First-principles data

Q: What does GGA-PBEsol give for Ag5Li3 in P4/mmm, #123 (at 6 GPa)?
A: The density of states within about 0.2 eV of the Fermi level is 0.323 states/eV per atom.

Q: What does r²SCAN give for MnU2 in P6/mmm, #191 (remark: doubtful)?
A: The density of states within about 0.2 eV of the Fermi level is 1.390 states/eV per atom, the mean Fermi velocity is 2.545 10⁵ m/s, the spin polarisation near the Fermi level is 15.79 %, the shear modulus (Hill average) is 133.6 GPa, the Young's modulus (Hill average) is 294.7 GPa and the elastic constant C11 is 292.8 GPa.

Q: What does SOGGA give for PbSn2Te4Zn in P4mm, #99?
A: The calculated band gap is 0.00 eV.

Task: estimate the GGA-PBEsol result for GaInLi2Se4 in I-42m, #121.
Answer: lowest optical phonon at the zone centre (negative if imaginary) 47.46 cm⁻¹

Q: What does r²SCAN give for AlLaSe2 in Cm, #8 (at 1.5 GPa)?
A: The volume is 24.5 Å³ per atom.

Task: estimate the SCAN result for Co2NiAl in Fm-3m (-1.6% uniaxial strain along [111]).
Answer: calculated band gap 0.00 eV

Q: What does r²SCAN give for Sr2CoGe in R3m (on the lattice of Sr2IrGe) (remark: doubtful: differences from other cells or methods may come from unequal k-meshes, smearings or other settings)?
A: The bulk modulus is 19 GPa.

Q: What does GGA-PBEsol give for Fe5GaSn2 in I4/mmm, #139 (remark: without LO-TO splitting)?
A: The highest zone-center phonon is 293 cm⁻¹.

Q: What does GGA-PBEsol give for As3Cd2PSi2 in C2, #5 (ordering with P1 symmetry, 67% of pairs unlike)?
A: The calculated band gap is 0.89 eV.

Q: What does rev-vdW-DF2 give for PoTeZr in P63mc, #186?
A: The volume is 31.6 Å³ per atom.

Q: What does r²SCAN+D3(BJ) give for BiS2 in C2/m, #12 (uniaxial [001] strain of -1.6%)?
A: The volume is 23.7 Å³ per atom.

Task: estimate the RPA@r²SCAN result for TiSe2 in P63/mmc.
Answer: energy relative to the octahedral (1T) structure 128.3 meV/atom

Task: estimate the LDA result for CSi5 in P3m1, #156.
Answer: density of states within about 0.4 eV of the Fermi level 0.101 states/eV per atom

Task: estimate the r²SCAN result for Sn8S4SeTe3 in C2/m (+2% uniaxial strain along [001], other dimensions held).
Answer: mean distance to the nearest neighbour 2.918 Å, shortest distance from S to its first shell of neighbours 2.831 Å and longest distance from S to its first shell of neighbours 3.341 Å

Task: estimate the PET-MAD-S 1.6 (machine-learned potential) result for CaPt2AlGa in P4/nmm (remark: without LO-TO splitting).
Answer: highest zone-center phonon 325 cm⁻¹

Q: What does PET-OMat-S (machine-learned potential) give for CoRh8 in I4/mmm, #139?
A: The elastic constant C44 is 168.0 GPa, the Poisson's ratio (Hill average) is 0.250, the longitudinal speed of sound in a polycrystal is 5.837 km/s, the transverse speed of sound in a polycrystal is 3.369 km/s and the elastic Debye temperature is 464.8 K.